Q: What does r2SCAN molecular dynamics give for the recoil ejection of Cl from the surface of reconstructed NH₂,NH-terminated amorphous Si₃N₄ after addition of HCl at 3.4 per nm² (kick along the outward normal to the Cl atom, which has no covalent bonds to the surface and lies 1.36 Å below the highest atom, 1.16 nm² cell at 0 K, one trajectory after a recoil of 5.67 eV) (remark: a learned potential made the glass)?
A: The backward pull on the Cl atom 10.3 fs into the trajectory is 0.57 eV/Å, the backward pull on the Cl atom 19.3 fs into the trajectory is 0.71 eV/Å, the backward pull on the Cl atom 28.3 fs into the trajectory is 0.75 eV/Å, the backward pull on the Cl atom 38.8 fs into the trajectory is 0.72 eV/Å, the backward pull on the Cl atom 49.3 fs into the trajectory is 0.66 eV/Å and the backward pull on the Cl atom 59.8 fs into the trajectory is 0.59 eV/Å.

Task: estimate the r2SCAN molecular dynamics result for the recoil ejection of Cl from the surface of initially bare Ge(100), with buckled dimers (p(2×2)), then modified (added HCl: 0.8 per nm²) (kick along the outward normal to the Cl atom, which has 1 Cl-Ge bond to the surface and is outermost, 1.28 nm² cell at 0 K, one trajectory after a recoil of 4.011 eV).
Answer: backward pull on the Cl atom 13.13 fs into the trajectory 2.10 eV/Å, backward pull on the Cl atom 24.12 fs into the trajectory 1.84 eV/Å, backward pull on the Cl atom 41.72 fs into the trajectory 1.31 eV/Å, backward pull on the Cl atom 61.52 fs into the trajectory 0.68 eV/Å and backward pull on the Cl atom 83.52 fs into the trajectory 0.33 eV/Å